Ga₅AlAs₆ (R3, rhombohedral), +3.6% biaxial strain in the (0001) plane by PET-MAD-S 1.6 (machine-learned potential) => energy relative to the unstrained cell 26.69 meV/atom, mean in-plane stress, positive in tension 4.944 GPa
BiSbSe₂Te (C2/m, monoclinic), -2% uniaxial strain along [001] by PBE+D3(BJ) => energy relative to the unstrained cell 2.055 meV/atom, uniaxial stress, positive in tension -1.120 GPa
SnSi₅ (C2/m, monoclinic), +3% biaxial strain in the (100) plane, other dimensions held by GFN1-xTB (tight binding) => energy relative to the unstrained cell 21.94 meV/atom, mean in-plane stress, positive in tension 4.578 GPa
Au₂PdIn₃Sn₆ (Cm, monoclinic), -1.5% biaxial strain in the (100) plane by PET-OMAD-S (machine-learned potential) => energy relative to the unstrained cell 2.114 meV/atom, mean in-plane stress, positive in tension -0.903 GPa
Al₅P₄As (I4̄, tetragonal), -1.2% uniaxial strain along [001] by PBE+D3(BJ) => energy relative to the unstrained cell 0.753 meV/atom, uniaxial stress, positive in tension -0.950 GPa
BaSrTi₂O₆ (BST50) (P4/mmm, tetragonal), -1.2% biaxial strain in the (100) plane by PET-OMAD-S (machine-learned potential) => energy relative to the unstrained cell 3.857 meV/atom, mean in-plane stress, positive in tension -4.358 GPa
SiGe (P2₁/m, monoclinic), +1.2% biaxial strain in the (001) plane by GFN1-xTB (tight binding) => energy relative to the unstrained cell 3.046 meV/atom, mean in-plane stress, positive in tension 1.740 GPa
Ni₃Au (Imm2, orthorhombic), +1.5% biaxial strain in the (010) plane by EAM (force field) => energy relative to the unstrained cell 4.173 meV/atom, mean in-plane stress, positive in tension 3.366 GPa
Sc4InN5 (R-3m), -1.6% biaxial strain in the (0001) plane by DFT-PBE => energy relative to the unstrained cell 9.015 meV/atom, mean in-plane stress, positive in tension -7.613 GPa
CdZnO2 (P3m1), -0.5% biaxial strain in the (0001) plane by SevenNet-l3i5 (machine-learned potential) => energy relative to the unstrained cell 0.305 meV/atom, mean in-plane stress, positive in tension -0.670 GPa
SnGeSi₆O₁₆ (C2, monoclinic), +2% biaxial strain in the (010) plane by DFT-PBEsol => energy relative to the unstrained cell 1.016 meV/atom, mean in-plane stress, positive in tension 0.726 GPa
Pt2NiCu9 (P4/mmm), +3.6% shear strain between [001] and [100] by EAM (force field) => energy relative to the unstrained cell 4.170 meV/atom, shear stress 3.177 GPa